Calculated properties

formula; space group; functional; result
CaLa₂Pd; Pnma; r2SCAN; "mean Ca Bader volume 18.2 Å3; mean La Bader volume 37.3 Å3; mean Pd Bader volume 37.5 Å3"
Sr₂IrSn₆; Amm2; r2SCAN; "mean Sr Bader volume 20.4 Å3; mean Ir Bader volume 27.7 Å3; mean Sn Bader volume 31.9 Å3"
U₂Ni₃PtSi₄; P4̄m2; r2SCAN; "mean U Bader volume 19.4 Å3; mean Ni Bader volume 13.6 Å3; mean Pt Bader volume 21.3 Å3; mean Si Bader volume 13.4 Å3"
Mg₂MnTi₃S₈; R3̄m; r2SCAN; "mean Mg Bader volume 6.4 Å3; mean Mn Bader volume 11.1 Å3; mean Ti Bader volume 9.5 Å3; mean S Bader volume 28.2 Å3"
Ca₂TiVO₆; P2₁/m; r2SCAN+U; "mean Ca Bader volume 11.2 Å3; mean Ti Bader volume 6.7 Å3; mean V Bader volume 6.7 Å3; mean O Bader volume 12.3 Å3"
InMoO₄; C2/c; r2SCAN+U; "mean In Bader volume 11.3 Å3; mean Mo Bader volume 9.9 Å3; mean O Bader volume 12.0 Å3"
MgPd₄GaAl₂; R3̄m; r2SCAN; "mean Mg Bader volume 5.1 Å3; mean Pd Bader volume 21.0 Å3; mean Ga Bader volume 12.1 Å3; mean Al Bader volume 7.7 Å3"
C₂₆H₃₂N₂O₈; P1̄; r2SCAN+rVV10; "mean C Bader volume 8.2 Å3; mean H Bader volume 5.8 Å3; mean O Bader volume 17.0 Å3; mean N Bader volume 14.3 Å3"